Calculated properties

* FeRhNi6 [P4/mmm], Ru substituting for Fe, 1 in 4: DFT (LDA) (remark: doubtful: it includes the strain energy of another functional's geometry) substitution energy 0.70 eV
* D022 vanadium trialuminide [I4/mmm], vanadium-site Sr, 1 of 9 replaced: DFT-PBEsol substitution energy 3.37 eV
* Cu₂ZnGeS₂Te₂ [Fmm2], Ge-site Bi, 1 of 4 replaced: DFT-r2SCAN substitution energy 0.46 eV
* Ti₄Ru₅Ga [P4/mmm], Ga-site Pb, 1 of 4 replaced: DFT-r2SCAN (remark: doubtful) substitution energy 2.21 eV
* Ca₅Ir₃O₁₂ [P6̄2m], Ca-site Pb (6-fold site), 1 of 10 replaced: DFT-r2SCAN substitution energy 3.99 eV
* MgZn₄S₄Se [Imm2], Mg-site Li, 1 of 5 replaced: DFT-PBEsol substitution energy 1.57 eV
* Hf3N4 [C2/m], Lu substituting for Hf (site 2 of 2), 1 in 12: DFT (LDA) (remark: doubtful: it includes the strain energy of another functional's geometry) substitution energy 1.95 eV
* Sc4AuZnGa2 [R-3m], Li substituting for Zn, 1 in 4: DFT-HSE06 substitution energy 0.32 eV
* Mg2HfCu9 [R-3m], Li substituting for Cu (site 1 of 3), 1 in 36: DFT-r2SCAN (remark: doubtful: it includes the strain energy of another functional's geometry) substitution energy 0.23 eV
* Ca₃Mg₇Ag₄ [C2/m], Mg-site Pb (site 4 of 4), 1 of 21 replaced: DFT (LDA) (remark: doubtful: it includes the strain energy of another functional's geometry) substitution energy -0.37 eV
* Pd₄AgO₈ [C2/m], O-site F (site 2 of 3), 1 of 16 replaced: r²SCAN+D3(BJ) substitution energy -1.34 eV
* TiNbCo₄Al₂ [P4̄m2], Ti-site Ta, 1 of 4 replaced: DFT (LDA) (remark: doubtful: it includes the strain energy of another functional's geometry) substitution energy 0.71 eV
* Zn₃Se₂Te [I4̄m2], Se-site S, 1 of 10 replaced: MACE-MPA-0 (machine-learned potential) substitution energy -0.05 eV
* Ruddlesden-Popper Ba₂ZrO₄ [I4/mmm], Zr-site Sr, 1 of 5 replaced: DFT-r2SCAN substitution energy 8.46 eV
* InAu5Sb2 [P21/m], Pb substituting for In, 1 in 4: DFT-PBEsol substitution energy 0.12 eV
* M'-yttrium tantalate, Y-site Nb, 1 of 4 replaced: DFT (LDA) (remark: doubtful: it includes the strain energy of another functional's geometry) substitution energy 5.78 eV
* MgZn2S3 [P31m], Br substituting for S (next to 4 Zn), 1 in 18: vdW-DF3-opt2 (remark: doubtful: it includes the strain energy of another functional's geometry) substitution energy 1.88 eV
* Nb₆SnS₈ [P3̄], S-site I (6-fold site), 1 of 16 replaced: DFT (LDA) (remark: doubtful: it includes the strain energy of another functional's geometry) substitution energy 3.54 eV
* BaCrS2 [P4/nmm], Y substituting for Ba, 1 in 8: DFT-PBEsol (remark: doubtful: it includes the strain energy of another functional's geometry) substitution energy 1.05 eV
* Pb₃SnS₄ [P2₁/m], Pb-site Sb (site 2 of 3), 1 of 12 replaced: DFT (LDA) (remark: doubtful: it includes the strain energy of another functional's geometry) substitution energy 0.98 eV
* NaAuTe [P63/mmc], Pb substituting for Au, 1 in 8: DFT-PBEsol (remark: doubtful) substitution energy 1.08 eV
* Y₈BTe₄S₃ [R3̄m], S-site Se, 1 of 6 replaced: DFT (LDA) (remark: doubtful: it includes the strain energy of another functional's geometry) substitution energy 0.77 eV
* NaZnSO₄F [C2/c], O-site Cl (site 2 of 2), 1 of 16 replaced: DFT-r2SCAN substitution energy 3.15 eV
* Tl₅F₃Br₂ [C2/m], F-site S (4-fold site), 1 of 9 replaced: DFT-PBEsol substitution energy 3.59 eV